DFT results

r²SCAN ΔSCF on r²SCAN+rVV10 geometries predicts that a C atom (in C4F5; bonded to 2 C, and to O of the surface) of reacted hexafluorobutadiene (split into C4F5 (on Hf and O) and F (on Hf)) on fluorinated monoclinic HfO2(001), with 7.6 bridging F per nm² (coverage 0.95 per nm²) (remark: its lab check passed, but had no case like this; one of several forms of this termination; the surface is metastable, as it has a lower form; other products may be lower) has a C 1s binding energy (referenced to the vacuum level of the adsorbate-free surface, calibrated to one measured line) of 292.74 eV.